We ran GGA-PBEsol on CuAl2-type AgIn2 and found that its density of states within about 0.2 eV of the Fermi energy is 0.397 states/eV per atom.
We ran GGA-PBE on neutral antisite hafnium on the zirconium sublattice (site 3 of 3) in monoclinic Hf2Zr3MoN6 (space group Pm, monoclinic) (24-atom host supercell) and found that its density of states within about 0.4 eV of the Fermi energy is 0.372 states/eV per atom.
We ran GGA-PBEsol on monoclinic MgZn3S3Se (space group Cm, monoclinic) and found that its length of lattice vector a is 14.37 Å, its lattice constant b is 3.891 Å, its unit-cell parameter c is 6.725 Å, its volumetric mass density is 3.942 g/cm^3, its ⟨dNN⟩ is 2.351 Å and its conventional-cell β is 117.5 °.
We ran GGA-PBEsol on a neutral oxygen vacancy (site 2 of 3) in O-form P2O5 (42-atom supercell, P-rich conditions) and found that its energy of formation is 1.54 eV.
We ran PBE+D3(BJ) on a neutral gallium vacancy (next to 1 Ga and 3 Se) in trigonal InGa3Se3S (space group P3m1, trigonal) (32-atom host supercell) and found that its calculated largest Eg near the Fermi energy is 0.716 eV and its calculated E_LUMO − E_HOMO is 0.000 eV.
When a (001) slab of tetragonal LiTiO2 (space group I41/amd, tetragonal) (thickness t = 6.3 Å) is calculated with r²SCAN, the density of states within about 0.2 eV of the Fermi energy is 0.248 states/eV per atom.
When a neutral nitrogen vacancy in tetragonal Ca2ZnN2 (space group I4/mmm, tetragonal) (25-atom host supercell) is calculated with SCAN, the total spin magnetic moment of the cell is 0.996 μ_B and the highest spin magnetic moment among all atomic sites is 0.037 μ_B.
We ran HSEsol on the (11-20) surface of 2H-AgCoO2 (space group P63/mmc) (5.8 Å film) (remark: doubtful: the step to a band edge, which was taken from another method's bands, may not hold here) and found that its ionisation energy is 5.97 eV.
When a slab model of the (100) surface of ordered Mg0.6Zn0.4O (approximately 13 Å thick, {211} in cubic notation, with copper replacing the outermost zinc) is calculated with GGA-PBEsol, the E_vac − EF is 5.77 eV.
When orthorhombic Ta2O5 (space group Cmmm, orthorhombic) is calculated with SCAN, the calculated bandgap energy is 2.57 eV. Measurements on Ta2O5 (phase not stated) find a band gap of 3.9 eV.
We ran PBE+D3(BJ) on a neutral O interstitial in NbW2MoSe8 (space group Pmm2) (24-atom cell, from the pure elements) and found that its energy of formation is -0.34 eV.
We ran r²SCAN on orthorhombic ordered Hf0.75Zr0.25N (space group Pmmm, orthorhombic) and found that its density of states within about 0.4 eV of the Fermi energy is 0.286 states/eV per atom.
We ran GGA-PBEsol on a two-dimensional (2D) nanosheet of NbWS4 and found that its density of states within about 0.4 eV of the Fermi energy is 0.434 states/eV per atom.
We ran DFT-LDA on a neutral Te vacancy in Zn2SeTe (space group P3m1) (36-atom cell, from the pure elements) (remark: doubtful: it includes the strain energy of another functional's geometry) and found that its energy of formation is 3.56 eV.
When trigonal GaAl5N6 (space group P31m, trigonal) is calculated with HSE06@PBE, the calculated direct gap Eg,dir is 5.135 eV.
When the (111) surface of Al3Ag (space group Pm-3m) (11.6 Å film) is calculated with PBE+D3 (remark: doubtful: it includes the strain energy of another functional's geometry), the E_surf is 0.94 J m⁻².